Crystal & Symmetry & System & Theory & Distance of its best site from the core's centre [Å] \\
\hline
iridium & Fm-3m, no. 225 & substitutional Ru on the Ir site at the 1/2⟨110⟩ 60° dislocation, slip vector 1/2⟨110⟩ on (111), line sense along ⟨110⟩, one defect per 8.1 Å of dislocation length & PBEsol & 4.2 \\